DFT results

According to PBEsol, TiMoCN (P3m1, #156) (-2.4% biaxial strain in the (10-10) plane) has a cell parameter along the c axis of 10.71 Å, a mass density of 7.278 g/cm³, a mean NN distance of 2.113 Å, a shortest N–X distance (X in the first shell) of 2.127 Å, a maximum first-shell bond length around nitrogen of 2.194 Å and a perpendicular strain ε⊥ along the (10-10) normal of 1.469 %.
According to LDA, Hf3VS8 (P-3m1) (+1% biaxial strain in the (0001) plane) has a calculated bandgap energy of 0.00 eV.
At the PBEsol level, the lead titanium tin oxide Pb3Ti2SnO9 (P4mm, #99) shows an electron effective mass m* of 0.77 m0.
According to r2SCAN, Th2N2S (I4/mmm, #139) has a formation enthalpy of -2.16 eV per atom.
According to MACE-MPA-0 (machine-learned potential), In2AlAs2Sb (P3m1, #156) (remark: without LO-TO splitting) has a top zone-centre optical mode of 317 cm^-1.
According to r2SCAN, tetragonal barium peroxide (-1.5% uniaxial strain along [110]) has an electron effective mass m* of 0.57 m0.
At the RPBE level, gamma-silicon nitride (at 6 GPa) shows a calculated bandgap energy of 3.38 eV. In the lab, Si3N4 (c (cubic), Fd-3m) at ambient pressure shows a band gap of 4.8 eV.
According to PBE, orthorhombic CsPbBr3 (Pnma) (+2.4% biaxial strain in the (001) plane, other dimensions held) has a strain energy per atom of 3.833 meV per atom and an average of the two in-plane principal stresses (tension taken as positive) of 0.585 GPa.
At the LDA level, the scandium indium nitride Sc7InN8 (Cmmm, #65) shows a mass density of 5.067 g/cm³, a mean NN distance of 2.203 Å, a lattice parameter a of 6.290 Å, a unit-cell edge length b of 17.87 Å, a cell parameter along the c axis of 3.157 Å and an average distance from the In site to its 6 nearest neighbors of 2.284 Å.
At the r2SCAN level, HfSnSiGeO8 (Cm) shows a calculated bandgap energy of 2.86 eV.
At the PBE level, the calcium vanadium oxide Ca2V2O5 (Pbam, #55) (+2.4% uniaxial strain along [100]) (remark: not the ground state) shows a maximum first-shell bond length around oxygen of 1.971 Å and a mean lateral strain ε_lat of -0.723 %.
At the WC level, PtCoB2 (Pmn21) (on the lattice of FeCoB2) shows a calculated bandgap energy of 0.00 eV.
According to MACE-MPA-0 (machine-learned potential), BaMgOS (R3m, #160) has a C11 of -124.9 GPa, a C12 of 245.3 GPa, a C13 of 32.31 GPa, a C33 of 107.2 GPa and a C44 of -3.71 GPa.
According to PET-MAD-S 1.6 (machine-learned potential), the lead silicide PbSi (I-4m2, #119) has an average volume per atom of 24.5 Å3/atom.
According to PBEsol, ScBN2 (Pmn21) has an electron effective mass m* of 0.71 m0.
At the PBEsol level, the tin zirconium sulfide SnZrS4 (P-3m1, #164) shows a calculated direct band gap of 1.528 eV.